Simulation summary

| compound | symmetry | case | functional | remark | result |
|---|---|---|---|---|---|
| amorphous In-Ga oxide (In:Ga = 1:2) | - | O atom (neighbours Ga at 1.84 Å (which has 4 O), In at 2.10 Å (6 O), In at 2.16 Å (5 O); 2.51 Å from the defect) at interstitial H (charge -1; as H on metal; nearest metals In at 1.8 Å, In at 1.9 Å, Ga at 2.6 Å, Ga at 3.0 Å and Ga at 3.1 Å) | LAK ΔSCF on r2SCAN geometries | not checked against measurements; a learned potential made the glass; usually not the lowest form at this charge; includes a lasting rearrangement of the glass; without the cell's charged background, about 0.2 eV higher per unit of positive charge | O 1s core-level shift (CLS) from the mean O binding energy in the pristine film -0.31 eV |
| clean hexagonal La2O3(0001) | - | C atom (bonded to H, 2 C and Hf; one of 5 alike) of intact adsorbed HfCp(NMe2)3, θ = 0.83 nm⁻² | r2SCAN+rVV10 | - | C-H bond distance 1.08 Å; minimum C–C bond length 1.40 Å; longest C-C bond distance 1.42 Å; C-Hf bond distance 2.63 Å; z − z(top heavy atom of the adsorbate-free surface) 4.9 Å |
| Zn0.67Mg0.33O:S (wurtzite, 2.08% of anion sites substituted) | - | cell relaxed to zero stress, single Zn32Mg16O47S SQS, all units switched together via the layered hexagonal phase | r2SCAN+rVV10 | not checked against measurements | switching barrier Eb 61.8 meV per formula unit; energy of the switched state relative to the initial state, with the dopant sites unchanged 7.5 meV per formula unit; half the switched polarization along c 81.2 μC/cm² |
| a-SiO2 after densification | - | one HF molecule, at one cell's bottleneck, in a ring of 9 Si and 9 O atoms, centred 1.9 Å from the nearest atom of the undisturbed glass, closest contact H to O 1.55 Å | r2SCAN on r2SCAN+rVV10 geometries | not checked against measurements; the glass is a bond-switching model; a lower path may be missing | permeation energy barrier ΔE_perm (top of the easiest pathway through the glass, with the free gas as zero) 0.70 eV; migration barrier from the lowest-energy site to the highest saddle point on the most favorable path through the glass 0.99 eV |
| gaseous SiH(CH2CH3)2(CH3) | - | - | ωB97X-D3(BJ) | - | net dipole moment 0.62 D |
| amorphous indium zinc oxide with an atomic In:Zn ratio of 2:1 | - | In atom (bonded to 5 O; to 6 O without the defect; 2.74 Å from the defect) at an O vacancy holding one H (charge +1; as H on metal; the missing O was bonded to 4 In and 1 Zn; nearest metals Zn at 2.1 Å, In at 2.3 Å, In at 2.3 Å, In at 2.5 Å and In at 2.7 Å) | HSE06 on r2SCAN geometries | such values missed their lab check, which had only other elements; a learned potential made the glass | indium-115 quadrupolar coupling C_Q 254 MHz |
| reaction [Zr(OH)4(H2O)2] + C7H6O2 ⇌ [Zr(C7H5O2)(OH)3(H2O)2] + H2O in aqueous solution | - | ligand, in any protonation state: benzoate | ωB97M-V/SMD//B3LYP-D4 with no outer waters | not checked against measurements, and ωB97M-V/SMD's mean absolute error on binding constants is 9.3 log units | base-10 logarithm of the equilibrium constant at 25 °C 5.6; standard reaction free energy ΔG° at 25 °C -32.1 kJ/mol |
| β-Si3N4(0001) with respective NH2 and NH surface densities of 6.0 and 6.0 nm⁻² | - | reaction N-Ti(NMe2)3* + N2H4 → N-Ti(NMe2)2(NHNH2)* + HNMe2 (co-reactant's ligand exchange; following N-H* + Ti(NMe2)4 → N-Ti(NMe2)3* + HNMe2; the grafted Ti is bonded to one NH of the surface), 1.50 nm² surface cell | rev-vdW-DF2//r2SCAN+rVV10 | not checked against measurements | adsorption energy prior to reaction (negative values indicate binding) -0.60 eV; ΔE_rxn (separated reactants → separated products) -0.06 eV; net energy change from isolated reactants to isolated products at the most favorable site examined -0.36 eV; reaction energy ΔEr before product desorption, referenced to the separated reactants 0.05 eV; desorption energy of the gaseous byproduct -0.11 eV |
| Zn-for-Sn substitution with an adjacent S vacancy in isolated monolayer 1T-SnS2 | - | - | rev-vdW-DF2 | a lower bound, as the guest's own compounds aren't counted; not checked against measurements | E_f(q = 0), Sn-rich, μ_Zn = μ(hcp Zn) 0.68 eV; E_f(q = 0), S-rich, μ_Zn = μ(hcp Zn) 0.12 eV |
| a 6-layer stack of WSe2 in AbA CaC BcB CaC AbA BcB stacking | - | sites lettered from the bottom, anions in capitals | r2SCAN+rVV10 | not checked against measurements | interlayer binding energy per unit area per interface 21.92 meV/Å^2 |
| amorphous mixed oxide of indium, gallium and zinc in the atomic proportions 4:1:1 | - | O atom (bonded to 3 In and 1 Zn; 2.86 Å from the defect) at an O vacancy with one H 3.5 Å away (charge -1; as H on metal; the missing O was bonded to 2 In and 1 Ga; the metals nearest to the vacant site are In at 1.7 Å, In at 1.8 Å, In at 2.1 Å, In at 3.0 Å and In at 3.6 Å) | DFT (r2SCAN) | such values missed their lab check; a learned potential made the glass; it may ionize in a larger cell; metals trap two of the electrons, and in HSE06 such forms are almost never as stable as charge +1 | ¹⁷O quadrupolar coupling constant C_Q 3.00 MHz; quadrupole asymmetry parameter η 0.30 |
| cubic BAs | - | As-site Bi (BiAs), each chemical potential set to the energy per atom of the pure element | rev-vdW-DF2 with HSE06 band edges | not checked against measurements | energy of defect formation with the Fermi level at the gap centre 2.60 eV; ground-state defect charge for EF − EV = Eg/2 0.00 e |
| amorphous SiO2 on monolayer MoS2 | - | S atom (bonded to 3 Mo at 2.35 to 2.36 Å; 1.0 Å from the defect's centre; 1.6 Å into the monolayer MoS2 from the interface) at an S vacancy (charge 0; 1.5 Å into the monolayer MoS2 from the interface) in a stack | PBEsol ΔSCF on HSE06+D3(BJ) geometries | atoms' shifts narrowly missed their lab check; one small model of the interface; includes a wider rearrangement of the stack; atoms move off their sites | chemical shift of the S 2p line relative to its mean in defect-free monolayer MoS2 -0.12 eV; initial-state part of the S 2p shift (relative to the mean line inside the monolayer MoS2 without the defect) -0.16 eV; final-state (screening) part of the S 2p shift (relative to the mean line inside the monolayer MoS2 without the defect) 0.04 eV |
| bare (10-10) face of AlN | - | C atom (bonded to 3 H and C; 2.5 Å above the adsorbate-free surface's top heavy atom) of intact adsorbed AlEt3, θ = 1.08 nm⁻² | r2SCAN ΔSCF on r2SCAN+rVV10 geometries | its lab check passed, but had no case like this; partly dissociated, with a bond stretched by over 18%; at best metastable, as a reacted form is lower | BE(C 1s) relative to E_vac of the surface prior to adsorption (single-line experimental calibration) 289.79 eV |
| reaction Ti(N(CH3)2)2Cl2* → Ti(N(CH3)2)2Cl* + Cl* on Si-terminated C54-TiSi2(111) precovered with 3.7 N(CH3)2 per nm² | - | 1.36 nm² surface supercell | harmonic transition-state theory on optB88-vdW//rev-vdW-DF2 | the same calculation in rev-vdW-DF2 missed its lab check on clean surfaces' barriers; the saddle has no imaginary mode on a rigid slab; the surface itself rearranges; the layer rearranges into a higher form than its reference, and a lower one may exist; may be too fast, as any rise to the separated fragments isn't counted | log10(k1/s⁻¹), forward step, T = 200 °C -9.1; log10(k1/s⁻¹), forward step, T = 300 °C -5.7; log10(k1/s⁻¹), forward step, T = 400 °C -3.3; log10 of the unblocked reaction probability per gas-surface encounter at 300 °C (no blocking by the layer) -17.6 |
| H-decorated As vacancy near the interface of In0.5Ga0.5As grown pseudomorphically on InP(001) | - | z = 0.8 Å into In0.5Ga0.5As, with z = 0 at interface 1 | TASK | one site in one model; the same calculation in HSE06 missed its lab check | (0/-1) charge transition level above the VBM of In0.5Ga0.5As 0.80 eV |
| Bi/Li-substituted BaTiO3 in the perovskite structure (1 Ba-site Bi and 1 Ba-site Li per 8 f.u.) | - | lowest-energy arrangement among those sampled, no residual stress, space group P4mm, pseudocubic axes a ≤ b ≤ c, single domain, 0 K, constant-strain conditions | DFT (LDA) | the same calculation in r2SCAN+rVV10 missed its lab check; the cell is polar, so this may be a frozen ferroelectric's response | average static dielectric constant 112; static dielectric tensor component εaa 156; static relative permittivity along the b axis 156; static relative permittivity along the c axis 22.7 |
| O-deficient, Ca-doped monoclinic Hf0.75Zr0.25O2 (P21/c), 6.25% of cation sites holding Ca and 3.12% of O sites empty for charge neutrality | - | relaxed lattice parameters and positions (zero stress), one Hf23Zr7Ca2O62 SQS, no configurational averaging | HSE06 on r2SCAN+rVV10 geometries | not checked against measurements | computed band gap (counting any defect levels) 5.3 eV |
| the transition state for diffusion of S into the Al/Ru-terminated RuAl(110) surface | - | 1.3 S atoms/nm², between its most stable site up to 2.15 Å deep and that 2.15 to 4.3 Å deep | rev-vdW-DF2 | the saddle leads to a state with a displaced host atom | maximum displacement of the host atoms 1.22 Å; deformation energy E_def of the host lattice 3.99 eV |
| elementary step TiCl4(ads) + H(ads) → TiCl3(ads) + HCl(ads) on Al-terminated Al3Ti(110) at a precoverage of 17.1 H nm⁻² | - | 1.4 nm² surface supercell | optB88-vdW//rev-vdW-DF2 | the same calculation in rev-vdW-DF2 missed its lab check on clean surfaces' barriers; an adsorbed state may be short-lived; the barrier may be far too high, as the path may not begin at the reactant's lowest pose; the surface itself rearranges; the layer rearranges into a higher form than its reference, and a lower one may exist; the search may have missed a lower arrangement of the layer | activation energy relative to the separately adsorbed reactants 2.43 eV |
| amorphous mixed oxide of indium, gallium and zinc in the atomic proportions 1:2:1 | - | O atom (neighbours Ga at 1.83 Å (which has 4 O), Ga at 1.90 Å (5 O), Zn at 2.02 Å (3 O); 3.66 Å from the defect) at an O vacancy holding one H (charge -1; as H on metal; the missing O was bonded to 1 In, 1 Ga and 1 Zn; nearest metals Ga at 1.8 Å, Zn at 2.1 Å, In at 2.6 Å, Zn at 3.0 Å and Ga at 3.2 Å) | DFT (r2SCAN) | not checked against measurements; a learned potential made the glass; it may ionize in a larger cell; metals trap two of the electrons, and in HSE06 such forms are almost never as stable as charge +1; without the cell's charged background, about 0.2 eV higher per unit of positive charge; with the core hole its sign may differ | initial-state contribution to the O 1s binding energy shift from the average over O atoms in the defect-free film -0.78 eV; O 1s binding energy shift in the initial-state approximation, relative to the same atom without the defect -0.76 eV |
| Cu2O | Pn-3m | Ir on Cu's site | hybrid DFT (HSE06) | - | zero-phonon energy for hole capture at a centre of charge -1 1.44 eV; reorganisation energy λ for hole capture by a centre of charge -1 0.09 eV; luminescence band maximum for radiative capture of a hole by the defect with charge -1 1.34 eV; emission linewidth at 300 K for hole capture by the -1 charge state 0.16 eV |
| amorphous mixed oxide of indium, gallium and zinc in the atomic proportions 2:3:1 | - | O atom (bonded to 2 In, 1 Ga and 1 Zn; 2.88 Å from the defect) at an O vacancy holding one H (charge -1; as H on metal; the missing O was bonded to 1 In and 2 Ga; nearest metals In at 1.8 Å, Ga at 1.8 Å, Ga at 2.4 Å, Zn at 2.8 Å and In at 2.9 Å) | HSE06 on r2SCAN geometries | such values missed their lab check; a learned potential made the glass; metals trap two of the electrons, and in HSE06 such forms are almost never as stable as charge +1 | ¹⁷O quadrupolar coupling constant C_Q -1.71 MHz |
| hydroxylated anatase TiO2 (001) facet with 4.7 singly coordinated OH groups per nm² | - | N atom (bonded to 3 Si, and to Ti of the surface) of intact adsorbed trisilylamine, θ = 0.78 nm⁻² | r2SCAN ΔSCF on r2SCAN+rVV10 geometries | its lab check passed, but had no case like this; the real surface's full reconstruction is left out | BE(N 1s) relative to E_vac of the surface prior to adsorption (single-line experimental calibration) 403.11 eV |
| (10-10) surface of GaN, capped with one NH2 per top-layer Ga and one H per top-layer N, after uptake of 8.1 HF per nm² | - | surface unit cell of 0.99 nm² | r2SCAN+rVV10 | - | HOMO level of the slab's upper half relative to vacuum -4.56 eV; LUMO level of the upper half of the slab relative to vacuum -1.64 eV |
| bare W(110) | - | C atom (bonded to 2 H, C and Zn, and to W of the surface) of intact adsorbed ZnEt2, coverage 0.88 per nm² | r2SCAN on r2SCAN+rVV10 geometries | at best metastable, as a reacted form is lower | ground-state Bader charge of C -0.39 e; Bader charge on core-ionised C, counting the hole's positive charge -1.17 e; gain in QTAIM electron population of the adsorbate due to the core hole (exaggerates the charge transfer) 0.63 |
| amorphous In-Ga-Zn oxide (In:Ga:Zn = 1:3:6) | - | Ga atom (bonded to 4 O; to 5 O without the defect; 3.05 Å from the defect) at interstitial H (charge +1; as a hydroxyl; nearest metals Zn at 2.4 Å, Zn at 2.4 Å, Zn at 2.5 Å, Ga at 2.6 Å and Zn at 2.6 Å) | DFT (r2SCAN) | not checked against measurements; a learned potential made the glass; without the cell's charged background, about 0.2 eV higher per unit of positive charge; with the core hole its sign may differ | initial-state contribution to the Ga 1s binding energy shift from the average over Ga atoms in the defect-free film 0.08 eV; Ga 1s binding energy shift in the initial-state approximation, relative to the same atom without the defect 0.01 eV |
| gas-phase dissociation WCl5(NHtBu) → WCl4(NHtBu) + Cl | - | - | B2GP-PLYP-D3(BJ)//ωB97X-D3(BJ) | not checked against measurements | bond strength (BDE, 0 K) 2.20 eV |
| gaseous PMe2(NEt2) | - | name: (diethylamino)dimethylphosphine | binary-encounter-Bethe (BEB) theory on Hartree-Fock orbitals with an ωB97M-V threshold | not checked against measurements | total electron ionization cross section at 8 eV 0.00560 Å² |
| HfN | Fm-3m | Cl bound to the Hf vacancy, chlorine with 6 N and 4 Hf in its coordination shell | r2SCAN+rVV10 on rescaled r2SCAN geometries | not checked against measurements; the small cell strains the interstitial, raising its energy | vacancy trapping energy of interstitial chlorine neglecting zero-point energy (positive when trapping is favorable) 4.09 eV; zero-point-corrected vacancy binding energy E_bind of interstitial Cl (ZPE from r2SCAN, positive when binding is favorable) 4.10 eV |
| InAs (110) surface, no adsorbates | - | etch step SF4(g) → 2 F (each on 1 In) + SF2 (on 1 As) (SF4 breaking its S-F bond), surface unit cell of 1.57 nm² | ωB97M-V//r2SCAN+rVV10 | not checked against measurements; the saddle may be that of another motion | reaction barrier with respect to the path's starting point 0.19 eV; relative energy of the transition state, with the separated reactants as zero -0.27 eV; reverse activation energy 0.97 eV |
| (001)-oriented ferroelectric KNbO3 film (P4mm) sandwiched between short-circuited rhodium-terminated RhAl(001) electrodes | - | 16 cation planes thick, ending in NbO2 below and KO above, CsCl-type RhAl strained to fit the film, abrupt single-domain model, polarized toward the top interface, reached by spontaneous reversal from the opposite polarity, planes counted from the interface that the polarization points away from | r2SCAN+rVV10 | not checked against measurements; the electrode is strained by up to 5.6% | DOS(EF) of cation plane 13 0.018 per eV per cation; DOS(EF) of cation plane 14 0.0016 per eV per cation; DOS(EF) of cation plane 15 0.24 per eV per cation; DOS(EF) of cation plane 16 0.072 per eV per cation |